First-principles data

With r2SCAN on HSE06 geometries, we obtain for S$_{C}$-B$_{C}$ in 4H-silicon carbide [#186] (4H polytype, charge 0, spin 1/2, on the hexagonal site of C and the quasi-cubic site of C, about C1 symmetry, nucleus: S with 4 Si at 2.16 to 2.28 Å, part of the defect, 2.28 Å from the atom with the most spin) (remark: probably depends on the cell's size; the isotropic part lacks core polarization) an A$_{iso}$(³³S) of 47.9 MHz and an anisotropic ³³S hyperfine parameter b (A∥ = a + 2b) of 1.64 MHz.
Calculations on S on Si's site next to Zn on Si's site in diamond cubic Si [Fd-3m] (charge +1, spin 1/2, about Cs symmetry, nucleus: S with 3 Si at 2.34 to 2.35 Å and 1 Zn at 2.59 Å, part of the defect, 4.03 Å from the atom with the most spin) with r2SCAN on HSE06 geometries (remark: probably depends on the cell's size; the isotropic part lacks core polarization) yield an A$_{iso}$(³³S) of -0.10 MHz and an anisotropic ³³S hyperfine parameter b (A∥ = a + 2b) of 0.58 MHz.
Calculations on S on O's site next to a vacancy of Si in alpha-quartz SiO2 [P3221] (charge +1, spin 1/2, about C1 symmetry, nucleus: S with 2 O at 1.57 to 1.59 Å, part of the defect and with the most spin) with r2SCAN on HSE06 geometries (remark: this charge is never the stable one; the isotropic part lacks core polarization) yield an A$_{iso}$(³³S) of 122 MHz and an anisotropic ³³S hyperfine parameter b (A∥ = a + 2b) of 67.1 MHz.
Calculations on Vac$_{Ga}$-S$_{P}$ in 3C-gallium phosphide (charge -1, spin 1/2, about Cs symmetry, nucleus: S with 3 Ga at 2.34 to 2.35 Å, part of the defect, 3.77 Å from the atom with the most spin) with r2SCAN on HSE06 geometries (remark: the isotropic part lacks core polarization) yield an A$_{iso}$(³³S) of -0.43 MHz and an anisotropic ³³S hyperfine parameter b (A∥ = a + 2b) of 0.35 MHz.